Simulation summary

Formula	Space group	Method	Result
Co4Rh	I4/m	DFT-r2SCAN	ε2 at 0.5 eV excluding the intraband (Drude) term 67; ε2 at 0.75 eV excluding the intraband (Drude) term 38; ε2 at 1 eV excluding the intraband (Drude) term 29; ε2 at 1.25 eV excluding the intraband (Drude) term 29; ε2 at 1.5 eV excluding the intraband (Drude) term 27; ε2 at 2 eV excluding the intraband (Drude) term 24
SrPd2Ag2Al	Cmmm	DFT-r2SCAN	⟨q_Bader⟩(Sr) 1.42 e; ⟨q_Bader⟩(Pd) -0.86 e; ⟨q_Bader⟩(Ag) -0.54 e; ⟨q_Bader⟩(Al) 1.37 e
CuNiCoSe4	Imma	DFT-r2SCAN	formation enthalpy -0.36 eV atom⁻¹
Zr5Si3B	P6_3/mcm	DFT-r2SCAN	⟨V_Bader⟩(Zr) 14.6 Å^3; ⟨V_Bader⟩(Si) 23.6 Å^3; ⟨V_Bader⟩(B) 14.3 Å^3
BaAs2Se4	Cc	r2SCAN+rVV10 shifted to the HSE06 gap	refractive index along the b axis at 589 nm 3.52; principal index of refraction at λ = 589 nm with vibration direction 12° from c 3.68; refractive index at 589 nm for light polarized at 36° to a 4.05
Ca2Au2Al3	C2/m	DFT-r2SCAN	reflectivity at 450 nm 59 %; reflectivity at 550 nm 57 %; reflectivity at 633 nm 61 %; reflectivity at 650 nm 61 %
MgSO4	Pnma	DFT-r2SCAN	B/G 1.02; speed of sound (longitudinal) 5.54 km/s; transverse speed of sound 3.61 km/s; mean sound velocity vm 3.96 km/s; Debye temperature 520 K; minimum lattice thermal conductivity 1.4 W/(m K)
Mn2O3	C2/c	r2SCAN+U	11 component of the elastic stiffness tensor in Voigt notation 353 GPa; 12 component of the elastic stiffness tensor in Voigt notation 113 GPa; 13 component of the elastic stiffness tensor in Voigt notation 122 GPa; 22 component of the elastic stiffness tensor in Voigt notation 207 GPa; 23 component of the elastic stiffness tensor in Voigt notation 101 GPa; 33 component of the elastic stiffness tensor in Voigt notation 255 GPa
Sc5RuIr4	P4/mmm	DFT-r2SCAN	⟨V_Bader⟩(Sc) 9.5 Å^3; ⟨V_Bader⟩(Ru) 22.1 Å^3; ⟨V_Bader⟩(Ir) 23.8 Å^3
Ti3WRh2	P4/mmm	DFT-r2SCAN	incompressibility 204 GPa
Mg2Cu2Ga3	C2/m	DFT-r2SCAN	average volume per atom 16.1 Å³/atom
Rb2InAt6O18	R-3	DFT-HSE06	calculated single-spin-channel band gap 3.99 eV